1. In2AlAs3 (space group Cm): GGA-PBEsol mean density of states in a window of roughly ±0.2 eV centred on E<sub>F</sub> 0.387 states/eV per atom
2. intermetallic Li<sub>2</sub>AgSn (space group F-43m): DFT-LDA mean density of states in a window of roughly ±0.2 eV centred on E<sub>F</sub> 0.251 states/eV per atom, mean Fermi velocity ⟨v<sub>F</sub>⟩ 10.46 10⁵ m/s
3. AuHf<sub>4</sub>GeN<sub>2</sub> (space group P-6m2): GGA-PBEsol mean density of states in a window of roughly ±0.2 eV centred on E<sub>F</sub> 0.354 states/eV per atom, Hill shear modulus 90.42 GPa, VRH-averaged elastic modulus E 233.8 GPa, elastic stiffness c11 288.3 GPa, elastic stiffness c12 124.2 GPa, elastic stiffness c13 137.0 GPa
4. SnSi<sub>4</sub>C (space group Imm2), at p = 4 GPa: OFR2 mean density of states in a window of roughly ±0.2 eV centred on E<sub>F</sub> 0.185 states/eV per atom
5. Ta2RuNi (space group P4/mmm): HSE06 hybrid DFT mean density of states in a window of roughly ±0.2 eV centred on E<sub>F</sub> 0.623 states/eV per atom, mean Fermi velocity ⟨v<sub>F</sub>⟩ 6.120 10⁵ m/s, Hill shear modulus 66.46 GPa, VRH-averaged elastic modulus E 183.0 GPa, elastic stiffness c11 294.1 GPa, elastic stiffness c12 223.9 GPa
6. PbGe<sub>3</sub>Si (space group Imm2), same cell size and shape as SnGe<sub>3</sub>Si: r2SCAN meta-GGA mean density of states in a window of roughly ±0.2 eV centred on E<sub>F</sub> 0.047 states/eV per atom
7. NbGa (space group Cmcm): r2SCAN+SOC mean density of states in a window of roughly ±0.2 eV centred on E<sub>F</sub> 0.249 states/eV per atom, mean Fermi velocity ⟨v<sub>F</sub>⟩ 4.262 10⁵ m/s
8. intermetallic YScAl<sub>6</sub> (space group P-6m2): HSE06 hybrid DFT mean density of states in a window of roughly ±0.2 eV centred on E<sub>F</sub> 0.291 states/eV per atom
9. molybdenum diarsenide (MoAs<sub>2</sub>) (space group C2/m): GGA-PBEsol mean density of states in a window of roughly ±0.2 eV centred on E<sub>F</sub> 0.347 states/eV per atom, Hill shear modulus 95.30 GPa, VRH-averaged elastic modulus E 237.5 GPa, polycrystalline Poisson's ratio ν (Hill average) 0.246, longitudinal wave speed c<sub>L</sub> in a polycrystal 5.878 km s⁻¹, v<sub>t</sub> (polycrystal) 3.411 km s⁻¹
10. silver gallate (AgGaO<sub>2</sub>) (space group I-42d), +2.4% uniaxial deformation along [110]: GGA-PBEsol mean density of states in a window of roughly ±0.2 eV centred on E<sub>F</sub> 0.272 states/eV per atom, strain energy E<sub>s</sub> 1.721 meV/atom, longitudinal stress in uniaxial tension (+) or compression (−) 1.701 GPa
11. intermetallic Au<sub>3</sub>Al (space group P4/mmm): r2SCAN+SOC mean density of states in a window of roughly ±0.2 eV centred on E<sub>F</sub> 0.315 states/eV per atom
12. ordered GeS<sub>0.5</sub>SeTe<sub>0.5</sub> (space group P3m1): r2SCAN meta-GGA mean density of states in a window of roughly ±0.2 eV centred on E<sub>F</sub> 0.398 states/eV per atom
13. W<sub>3</sub>SSe<sub>5</sub> (space group P3m1), same cell size and shape as Zr<sub>3</sub>SSe<sub>5</sub>: rVV10 mean density of states in a window of roughly ±0.2 eV centred on E<sub>F</sub> 0.664 states/eV per atom
14. copper monoxide (CuO) (space group P4<sub>2</sub>/mmc): LDA+U mean density of states in a window of roughly ±0.2 eV centred on E<sub>F</sub> 0.486 states/eV per atom, mean Fermi velocity ⟨v<sub>F</sub>⟩ 3.478 10⁵ m/s
15. Mo5Sn (space group Cmmm): GGA-PBEsol mean density of states in a window of roughly ±0.2 eV centred on E<sub>F</sub> 0.887 states/eV per atom, direction-averaged Drude plasma frequency 4.824 eV, direction-averaged ρλ 8.706 10⁻¹⁶ Ω m²
16. intermetallic Sc<sub>2</sub>ZnIn (space group P4/mmm): DFT-LDA mean density of states in a window of roughly ±0.2 eV centred on E<sub>F</sub> 0.752 states/eV per atom, mean Fermi velocity ⟨v<sub>F</sub>⟩ 2.667 10⁵ m/s
17. ZrTiGe2Sb2 (space group P4mm): r2SCAN meta-GGA mean density of states in a window of roughly ±0.2 eV centred on E<sub>F</sub> 0.379 states/eV per atom, direction-averaged Drude plasma frequency 4.071 eV, Drude plasma frequency for light polarized in the basal plane 4.729 eV, direction-averaged ρλ 18.69 10⁻¹⁶ Ω m², in-plane ρ<sub>0</sub> × λ (⊥ c) 13.97 10⁻¹⁶ Ω m²
18. MgAlIn2 (space group I-4m2), -1.5% biaxial strain in the (001) plane: LAK mean density of states in a window of roughly ±0.2 eV centred on E<sub>F</sub> 0.371 states/eV per atom, mean Fermi velocity ⟨v<sub>F</sub>⟩ 13.64 10⁵ m/s, half-trace of the in-plane stress tensor (compression negative) -1.142 GPa
19. intermetallic Ag<sub>2</sub>Cu<sub>3</sub> (space group C2/m), same cell size and shape as Pd<sub>2</sub>Cu<sub>3</sub>: SG4 mean density of states in a window of roughly ±0.2 eV centred on E<sub>F</sub> 0.278 states/eV per atom
20. Cr<sub>2</sub>VSiC<sub>4</sub> (space group P3m1): AM05 mean density of states in a window of roughly ±0.2 eV centred on E<sub>F</sub> 0.370 states/eV per atom
21. A15 elemental iron: optB86b-vdW mean density of states in a window of roughly ±0.2 eV centred on E<sub>F</sub> 1.186 states/eV per atom, degree of spin polarisation around E<sub>F</sub> -8.83 %, maximum local spin moment 2.290 μB; vs measured: Fe (fcc, Fm-3m): ordered moment = 0.7 μB (for Fe, metastable fcc phase)
22. NbPt2 (space group Immm), -1.6% biaxial strain in the (001) plane: HSE06 hybrid DFT mean density of states in a window of roughly ±0.2 eV centred on E<sub>F</sub> 0.378 states/eV per atom, mean Fermi velocity ⟨v<sub>F</sub>⟩ 8.522 10⁵ m/s, strain energy E<sub>s</sub> 13.17 meV/atom, half-trace of the in-plane stress tensor (compression negative) -8.677 GPa
23. β-tungsten monoboride, uniaxial strain ∥ [010]: +2.4%, transverse dimensions constant: r2SCAN-L mean density of states in a window of roughly ±0.2 eV centred on E<sub>F</sub> 0.424 states/eV per atom, mean Fermi velocity ⟨v<sub>F</sub>⟩ 6.373 10⁵ m/s, strain energy E<sub>s</sub> 8.433 meV/atom, longitudinal stress in uniaxial tension (+) or compression (−) 11.10 GPa
24. intermetallic Ti<sub>2</sub>Cr (space group Cmcm), ε<sub>biax</sub> = -1.5% in the (001) plane: LAK mean density of states in a window of roughly ±0.2 eV centred on E<sub>F</sub> 1.195 states/eV per atom